Computed values

Task: estimate the r2SCAN + Boltzmann transport result for Ti adatom on bcc W(100), one per surface cell (161 Å² surface supercell) (remark: this method missed its lab check; the bare face reconstructs in this cell).
Answer: diffuseness 1 - p of electron scattering (share of drift momentum lost, 0 if specular) 0.630, added resistivity times thickness per surface of a thick film 12.26 μΩ cm nm, diffuse-scattering cross-section per defect 32.6 Å² and rise in resistivity times thickness over the clean surface's, scaled to one defect per nm² 6.34 μΩ cm nm

Task: estimate the r2SCAN with a full core hole result for an O atom (neighbours Ga at 1.83 Å (which has 4 O), Zn at 1.95 Å (5 O), Zn at 1.98 Å (4 O)) in amorphous InGaZnO4 (a-InGaZnO4) (lower-energy rearrangement of defect-free quenched sample 8, with a broadening of 1 eV, photon energies calibrated to the peak measured for ZnO) (remark: such values missed their lab check; a learned potential made the glass).
Answer: onset of the O K-edge absorption (where the cross-section reaches 0.25 Mb) 532.10 eV, centroid of the O K-edge absorption (over 528 to 548 eV) 538.62 eV, peak energy of the O K-edge absorption (1st of 4 peaks) 535.5 eV, peak energy of the O K-edge absorption (2nd of 4 peaks) 540.2 eV, peak energy of the O K-edge absorption (3rd of 4 peaks) 543.5 eV and peak energy of the O K-edge absorption (4th of 4 peaks) 547.0 eV

Task: estimate the r2SCAN + T-matrix and Boltzmann transport result for a H_C center in 3C-SiC (F-43m) (charge state +1, off-site H (interstitial–vacancy-like), free-carrier scattering neglected, defect concentration 1×10²⁰ cm⁻³) (remark: this method missed its lab check on dopants that give free carriers; the defect's scattering is probably a little low).
Answer: mean phonon-defect scattering rate (2 THz) 1.6 ns⁻¹, mean phonon-defect scattering rate (3 THz) 15 ns⁻¹, mean phonon-defect scattering rate (4 THz) 130 ns⁻¹, mean phonon-defect scattering rate (6 THz) 150 ns⁻¹, mean phonon-defect scattering rate (8 THz) 140 ns⁻¹ and mean phonon-defect scattering rate (12 THz) 100 ns⁻¹

Task: estimate the scalar-relativistic r2SCAN result for a pair of neutral V and Sb atoms in vacuum (minimum-energy electronic state among those found).
Answer: highest occupied orbital energy (0.6 Å apart) -4.46 eV, highest occupied orbital energy (0.7 Å apart) -4.60 eV, highest occupied orbital energy (0.8 Å apart) -4.93 eV, highest occupied orbital energy (0.9 Å apart) -5.03 eV, highest occupied orbital energy (1 Å apart) -4.89 eV and highest occupied orbital energy (1.1 Å apart) -3.54 eV

Task: estimate the transition-state theory on rev-vdW-DF2//r2SCAN+rVV10 result for Hf(NO3)4 adsorbed on clean TiSi2(001) with the C54 structure (1.57 nm² surface unit cell) (remark: not checked against measurements; a lower, reacted state exists; a structure isn't fully relaxed; includes a rearrangement of the surface; its electronic state is in doubt; the slab has a lower form).
Answer: Arrhenius activation energy of molecular desorption (250 °C) 3.57 eV, log10 of the rate constant of molecular desorption in s⁻¹ (150 °C) -23.0, log10 of the rate constant of molecular desorption in s⁻¹ (250 °C) -14.8, log10 of the rate constant of molecular desorption in s⁻¹ (350 °C) -9.3 and log10 of the rate constant of molecular desorption in s⁻¹ (450 °C) -5.4

Task: estimate the r2SCAN+rVV10 result for NMe3 adsorbed on α-cristobalite SiO2(101) with 2.4 OSiMe3 and 2.4 OH per nm² (adsorbed without dissociation, 0.61/nm²) (remark: not checked against measurements; distant slab atoms move, so it may depend on the cell's size; one of several forms of this termination).
Answer: adsorption energy (negative if bound) -0.64 eV

Q: What does RPBE//r2SCAN+rVV10 give for the removal of one surface atom as GeO(g) on O/Ge(100), coverage 18.8 O nm⁻², adsorbed on the clean p(2×2) buckled-dimer reconstruction (surface unit cell of 1.28 nm²) (remark: not checked against measurements; a rebuilt layer, which a real surface needn't reach; an upper bound)?
A: The removal energy (at the easiest site found, with any ligands taken from the surface) is 2.67 eV.

Q: What does r2SCAN+rVV10 give for Bi in place of Pb at the 180° domain wall on (100) in tetragonal PbTiO3 (with a and b clamped to SrTiO3, charge +1, defect at (0, 0, 0) of the non-polar parent's cell, one defect per 65 Å² of wall)?
A: The shortest bond of Bi (at its best place at the wall) is 2.25 Å, the Bader charge of Bi (at its best place at the wall) is 1.96 e, the shortest bond of Bi (in its preferred domain) is 2.27 Å and the Bader charge of Bi (in its preferred domain) is 1.96 e.